We ran LDA on CaCrNiAs2 (calcium chromium nickel arsenide) (I-4m2) (spin-parallel state) and found that its DOS within ~0.4 eV of EF is 0.685 states/eV per atom, its spin polarisation near the Fermi level is -6.46 % and its maximum site-projected spin moment is 1.128 Bohr magnetons.
We ran PBEsol on TiTa2Si2C5 (P3m1) (P3m1-type order, 30% pairs of dissimilar atoms) and found that its DOS within ~0.4 eV of EF is 0.292 states/eV per atom and its ΔE relative to the P3m1 ordered structure (20% unlike pairs) is 19.03 meV atom⁻¹.
We ran rSCAN on Si9C7 (P3m1) (pressure: 8 GPa) and found that its DOS within ~0.4 eV of EF is 0.155 states/eV per atom.
We ran TM on Ni12In2AlGa intermetallic (I4/mmm) and found that its DOS within ~0.4 eV of EF is 0.819 states/eV per atom, its spin polarisation near the Fermi level is -36.18 % and its maximum site-projected spin moment is 0.393 Bohr magnetons.
We ran AM05 on Ti7Cr6 intermetallic (R-3m) and found that its DOS within ~0.4 eV of EF is 1.224 states/eV per atom.
We ran LDA on HfRuRhIn intermetallic (F-43m) (remark: doubtful) and found that its DOS within ~0.4 eV of EF is 0.222 states/eV per atom.
When TiAlPt10P2 (titanium aluminum platinum phosphide) (I4/mmm) is calculated with LDA, the DOS within ~0.4 eV of EF is 0.442 states/eV per atom.
When Ta8Ni3Pt intermetallic (Ibam) is calculated with HSE06, the DOS within ~0.4 eV of EF is 0.636 states/eV per atom.
We ran mTASK on Ti4PbN2 (titanium lead nitride) (Cmcm) and found that its DOS within ~0.4 eV of EF is 0.452 states/eV per atom.
When Ti2Co intermetallic (Fd-3m) is calculated with r2SCAN, the DOS within ~0.4 eV of EF is 1.117 states/eV per atom.
When Ba2LuBiO6 (barium lutetium bismuth oxide) (P4/mmm) (P4/mmm-type order, 33% pairs of dissimilar atoms) is calculated with AM05, the DOS within ~0.4 eV of EF is 0.191 states/eV per atom.
We ran rSCAN on Cr3S4 (chromium sulfide) (R-3) (pressure: 4 GPa) and found that its DOS within ~0.4 eV of EF is 0.605 states/eV per atom.
When W3Ti3CN5 (P3m1) is calculated with PBEsol, the DOS within ~0.4 eV of EF is 0.436 states/eV per atom.
We ran OFR2 on Mo2AsP (Pmm2) and found that its DOS within ~0.4 eV of EF is 0.445 states/eV per atom.
When VMo2TaSe8 (vanadium molybdenum tantalum selenide) (P3m1) (-0.75% axial strain in the [11-20] direction) is calculated with LDA, the DOS within ~0.4 eV of EF is 0.331 states/eV per atom, the spin polarisation near the Fermi level is -7.99 % and the maximum site-projected spin moment is 0.859 Bohr magnetons.
We ran PBEsol on Ba3SrV2O8 (Amm2) and found that its DOS within ~0.4 eV of EF is 0.336 states/eV per atom, its spin polarisation near the Fermi level is 69.62 % and its maximum site-projected spin moment is 0.734 Bohr magnetons.
We ran PBEsol on ZrTiV2Pd12 (I4/mmm) and found that its DOS within ~0.4 eV of EF is 0.697 states/eV per atom and its maximum site-projected spin moment is 1.394 Bohr magnetons.
When InAu2Sb (indium gold antimonide) (P21/m) (P21/m-type order, 40% pairs of dissimilar atoms) is calculated with PBEsol (remark: doubtful), the DOS within ~0.4 eV of EF is 0.380 states/eV per atom and the energy relative to the ordered Pm structure is 8.205 meV atom⁻¹.
When Zr2NbNi4Si4 (zirconium niobium nickel silicide) (Imm2) is calculated with PBEsol, the DOS within ~0.4 eV of EF is 0.515 states/eV per atom.
We ran PBEsol on PtNi5Si6 (Pmm2) and found that its DOS within ~0.4 eV of EF is 0.279 states/eV per atom.
When C14 Laves phase Re2U (+3% axial strain in the [0001] direction) is calculated with PBEsol+SOC, the DOS within ~0.4 eV of EF is 1.812 states/eV per atom.
When Fe7Co5PdNi intermetallic (P4mm) is calculated with PBEsol, the DOS within ~0.4 eV of EF is 0.937 states/eV per atom, the spin polarisation near the Fermi level is -63.49 % and the maximum site-projected spin moment is 2.802 Bohr magnetons.
When ZrTa2Fe3 intermetallic (P4/mmm) (spin-unpolarized) is calculated with WC, the DOS within ~0.4 eV of EF is 1.008 states/eV per atom.
When Pt3PdSe8 (platinum palladium selenide) (R-3m) (+3.6% [11-20]/[0001] shear strain) is calculated with vdW-DF-cx, the DOS within ~0.4 eV of EF is 0.169 states/eV per atom.